Calculated properties

r²SCAN+rVV10//rev-vdW-DF2 run on NH2NH adsorbed on Ru(0001) precovered with 1.3 PhEt per nm², 1.59 nm² cell, PhEt: ethylbenzene (remark: the same calculation in rev-vdW-DF2 missed its lab check on clean surfaces; the clean surface's cell may differ in width) finished: ΔΔE_ads vs. clean surface (positive = weaker binding) = 0.37 eV